r2SCAN molecular dynamics run on clean (110) surface of tungsten, one impact of a neutral 50 eV Ar atom, incidence along the surface normal, impact parameter 0.87 Å with respect to first-layer W and 0.84 Å with respect to W at 2.1 Å depth, surface temperature 0 K, depth counted downward from the top host atom (remark: one trajectory, not a mean) finished: distance from the projectile to its nearest atom (at 0.8 fs) = 4.26 Å, distance from the projectile to its nearest atom (at 5 fs) = 3.63 Å, distance from the projectile to its nearest atom (at 9.2 fs) = 3.00 Å, distance from the projectile to its nearest atom (at 13.4 fs) = 2.39 Å, distance from the projectile to its nearest atom (at 17.7 fs) = 1.80 Å, distance from the projectile to its nearest atom (at 22.9 fs) = 1.44 Å